diamond cubic Si [Fd-3m], Al on Si's site next to interstitial Fe, charge +1, spin 2, about Cs symmetry, nucleus: Si with 4 Si at 2.34 to 2.36 Å, 4.81 Å from the atom with the most spin, mean of 2 alike / HSE (remark: the isotropic part lacks core polarization) / ²⁹Si HFC A_xx (principal value of smallest magnitude) -2.31 MHz / middle principal silicon-29 HFC value by magnitude -2.34 MHz / ²⁹Si HF tensor principal value A_ii (largest in magnitude) -6.30 MHz